Calculations on the Sc_Hf–Zr_Hf center in o-hafnia (Pca2_1, No. 29) (charge 0, spin 1/2, about C1 symmetry, nucleus: O with 3 Hf at 2.04 to 2.16 Å, 2.74 Å from the atom with the most spin) with HSE06 (remark: the electron may be partly the host's own) yield a ¹⁷O principal hyperfine coupling constant (smallest in magnitude) of -0.35 MHz, a ¹⁷O A-tensor eigenvalue of intermediate magnitude of -0.45 MHz, a ¹⁷O A-tensor eigenvalue of largest magnitude of -14.9 MHz and a core-polarization contribution to the ¹⁷O isotropic hyperfine coupling constant of 3.82 MHz.
With DD-r2SCAN, we obtain for the C_O–Va_O center in corundum (aluminum oxide) (total spin moment of 1 μB in the +3 charge state and 0 μB in the +2 charge state) (remark: it has rearranged away from the named sites; one charge is never the lowest (negative U); such values missed their lab check) an E(q = +3, Req of q = +2) − E(q = +3, Req of q = +3) of 1.65 eV, a Huang–Rhys factor in charge state +3, starting from the geometry of charge state +2 of 24, a ħω_eff, charge state q = +3, along the +3/+2 configuration coordinate of 62 meV, an E(q = +2, Req of q = +3) − E(q = +2, Req of q = +2) of 1.72 eV, a Huang–Rhys factor in charge state +2, starting from the geometry of charge state +3 of 25 and a ħω_eff, charge state q = +2, along the +3/+2 configuration coordinate of 61 meV.